[r2SCAN meta-GGA] Ca2AuGe2 (space group C2/m), (010) surface, 6.6 Å film: surface energy = 1.1 J/m²
[PBEsol+SOC] MnNi2Al3(110) (space group P4/mmm), t_film = 4.0 Å: surface energy = 1.9 J/m²
[DFT (PBEsol)] MnIr3Al2(10-10) (space group P-3m1), t_film = 14.7 Å: surface energy = 2.6 J/m²
[HSE06 hybrid DFT] Ti2VSi3(010) (space group Amm2), t_film = 5.6 Å (remark: doubtful: it includes the strain energy of another functional's geometry): surface energy = 2.3 J/m²
[DFT (PBEsol)] Ni5Ge(010) (space group Cmmm), t_film = 20.7 Å: surface energy = 2.7 J/m²
[r2SCAN meta-GGA] TaRh(101) (space group P4/mmm), t_film = 18.2 Å: surface energy = 2.4 J/m²
[N12] Mg2PdSn2 (space group I41/amd), (001) surface, 19.6 Å film: surface energy = 0.8 J/m²
[r2SCAN+SOC] LiMoOsAl(110) (space group F-43m), t_film = 10.6 Å: surface energy = 2.4 J/m²